Calculated properties

We ran r2SCAN on the (001) face of columbium [Cccm, No. 66] (14.4 Å thick layer) and found that its surface energy is 2.03 J/m2. In experiments on Nb (Im-3m), the mean surface energy is 2.1 J/m² (high temperature, near melting point).
When the (110) face of Sc$_{2}$RuCo [P4/mmm, No. 123] (8.8 Å thick layer) is calculated with PBEsol, the surface energy is 2.07 J/m2.
We ran mBEEF on the (111) face of L12 NbRh$_{3}$ (6.7 Å thick layer) (remark: doubtful: it includes the strain energy of another functional's geometry) and found that its surface energy is 2.44 J/m2.
When the (11$\bar{2}$0) face of FrLuSe$_{2}$ [R$\bar{3}$m, No. 166] (8.2 Å thick layer) is calculated with HSE12s (remark: doubtful: it includes the strain energy of another functional's geometry), the surface energy is 0.41 J/m2.
We ran HSE12 on the (001) face of Mg$_{5}$Rh$_{6}$Cu [Immm, No. 71] (6.5 Å thick layer) (remark: doubtful: it includes the strain energy of another functional's geometry) and found that its surface energy is 1.83 J/m2.
We ran vdW-DF3-opt2 on the (010) face of ruthenium monoboride [Immm, No. 71] (9.8 Å thick layer) (remark: doubtful: it includes the strain energy of another functional's geometry) and found that its surface energy is 3.40 J/m2.
We ran r2SCAN on the (110) face of CaPSe$_{3}$ [P2$_{1}$/c, No. 14] (9.0 Å thick layer) (remark: doubtful: it includes the strain energy of another functional's geometry) and found that its surface energy is 0.52 J/m2.
When the (111) surface of Rb2ReI6 [Fm-3m] (13.0 Å film) is calculated with SevenNet-l3i5+D3(BJ) (machine-learned potential) (remark: not the ground state), the surface energy is 0.14 J/m2.
We ran HSE06 on the (100) face of Nb$_{2}$Pd [Fmmm, No. 69] (9.0 Å thick layer) (remark: doubtful: it includes the strain energy of another functional's geometry) and found that its surface energy is 2.44 J/m2.
When the (110) face of CaNiIn$_{4}$ [Cmcm, No. 63] (4.2 Å thick layer) is calculated with r2SCAN, the surface energy is 0.88 J/m2.
We ran LDA on the (100) face of Hf$_{4}$RuRh$_{3}$ [I4/mmm, No. 139] (4.5 Å thick layer) (remark: doubtful: it includes the strain energy of another functional's geometry) and found that its surface energy is 2.11 J/m2.
We ran HSE06 on the (100) surface of FrAgF5 [C2/m] (8.9 Å film) (remark: doubtful: it includes the strain energy of another functional's geometry) and found that its surface energy is 0.07 J/m2.
When the (10$\bar{1}$0) face of LuPtSn [P$\bar{6}$2m, No. 189] (19.1 Å thick layer) is calculated with HISS (remark: doubtful: it includes the strain energy of another functional's geometry), the surface energy is 1.52 J/m2.
When the (001) surface of Zr2NiCu [P21/m] (11.9 Å film) is calculated with r2SCAN+rVV10+SOC (remark: doubtful: it includes the strain energy of another functional's geometry), the surface energy is 2.34 J/m2.
When the (110) face of Ti$_{4}$FeRh [P4/mmm, No. 123] (8.5 Å thick layer) is calculated with PBEsol, the surface energy is 2.23 J/m2.
We ran r2SCAN on the (110) face of MgSc$_{3}$In$_{2}$ [P4/mmm, No. 123] (10.0 Å thick layer) and found that its surface energy is 1.12 J/m2.